Calculated properties

## Zr (zirconium) [#194]
r2SCAN results
lattice parameter a: 3.245 Å
c: 5.156 Å

## an As dangling bond (backed by one Al, one Ga and one In) near the interface of Al2O3 on As-terminated In0.5Ga0.5As(001), 1.0 Å into the In0.5Ga0.5As from interface 2, the lower As-terminated (001) face of In0.5Ga0.5As against Al2O3, total charge 0, reaction: As-H + HF → As-F + H2
HISS results
remark: one path at one site in one model; an end point may not be fully relaxed; more than one step, with one saddle converged; not checked against measurements
relative energy of the transition structure (zero: neutral passivated defect alone + gaseous HF): 1.12 eV

## α-quartz SiO2(0001) with 9.7 geminal silanols per nm², surface O atom (bonded to Si; accepting an H bond from N, accepting an H bond from O; level with the adsorbate-free surface's top heavy atom) beside reacted HNEtMe (turned into C3H10N (with H from the slab, with no bond to the surface)), coverage 0.70 per nm²
HSE06 ΔSCF on r²SCAN+rVV10 geometries results
remark: its lab check passed, but had no case like this; other products may be lower
O 1s core ionization energy (relative to the vacuum level of the surface with no adsorbate, calibrated using one experimental peak): 536.02 eV
oxygen 1s core-electron binding energy shift (ΔCEBE) from the same level in the substrate: -1.96 eV

## cristobalite-like germanium(IV) selenide [#122], Mo-for-Ge substitution
r²SCAN+rVV10 results
Bader charge on Mo for defect charge state q = +2: 1.32 e
Bader charge on Mo for defect charge state q = +1: 1.28 e
Bader charge on Mo for defect charge state q = -1: 1.10 e

## CoSi$_2$ (cobalt disilicide) [#225], W in an interstitial position
optB86b-vdW on r²SCAN geometries results
remark: not checked against measurements
dissolution energy of W, referenced to bulk W: 0.86 eV

## amorphous InGaZnO4, In atom (bonded to 5 O; 3.55 Å from the defect) at interstitial H (charge -1; as H on metal; nearest metals Zn at 1.7 Å, In at 1.8 Å, Ga at 2.9 Å, Zn at 3.0 Å and In at 3.2 Å)
LAK on r²SCAN geometries results
remark: such values missed their lab check, which had only other elements; a learned potential made the glass; usually not the lowest form at this charge; includes a lasting rearrangement of the glass
¹¹⁵In nuclear quadrupole coupling constant (C_Q): 244 MHz

## beta-trisilicon tetranitride [#176], O-for-N substitution, charge -2, spin 1/2, on the N site with 3 Si at a mean 1.74 Å, about C1 symmetry, nucleus: Si with 1 O at 1.65 Å and 3 N at 1.75 to 1.82 Å, with the most spin
HSE06 results
remark: this charge is never the stable one
integrated spin magnetization in the atom's Voronoi volume: 0.263 electrons
PAW-sphere s spin population of the atom: 0.030 electrons
l = 1 component of the spin population in the atom's PAW sphere: 0.068 electrons
d-projected spin magnetization within the atom's PAW sphere: 0.029 electrons

## gaseous Zr(NHMe)(OMe)3, name: trimethoxo(methylamido)zirconium
B2GP-PLYP-D3(BJ)//ωB97X-D3(BJ) results
remark: not checked against measurements; the ion is at best metastable
adiabatic electron affinity (AEA): -0.51 eV
anion vertical detachment energy: 0.52 eV